{"compound": "V4NiCoSe8", "space_group": "P-1", "method": "r²SCAN", "longest Ni bond length in the first coordination shell [Å]": 2.510}
{"compound": "Mn2GeI6", "space_group": "P-31m", "method": "PBEsol+DMFT", "maximum long-time d-shell magnetic moment in the paramagnetic phase [μB]": 4.873, "largest instantaneous d-shell magnetic moment [μB]": 4.885}
{"compound": "In5Co4Fe", "space_group": "P4/mmm", "method": "PET-OMat-S (machine-learned potential)", "VRH shear modulus G [GPa]": 37.99, "Young's modulus (Voigt–Reuss–Hill average) [GPa]": 101.5, "C11 [GPa]": 139.8, "C12 [GPa]": 99.71, "C13 [GPa]": 91.51, "C33 [GPa]": 104.8}
{"compound": "Al4CuNiCo2", "space_group": "Pmm2", "method": "r²SCAN", "remark": "without LO-TO splitting", "top zone-centre optical mode [cm^-1]": 377}